First-principles data

wurtzite CoO(0001) with 5.7 bridging OH per nm² (a model of cobalt's native oxide), H2O adsorbed on a full inhibitor layer of (dimethylamino)trimethylsilane (bound by SiMe3(NMe2) + H* → SiC3H9* + C2H7N; 2.8 per nm²), 1.40 nm² cell by HSE06-D3(BJ)//r2SCAN+rVV10 (remark: r2SCAN+rVV10 missed its lab check on layers' densities and losses; includes a rearrangement of the surface) => adsorption energy for molecular (undissociated) adsorption, negative if favorable -0.53 eV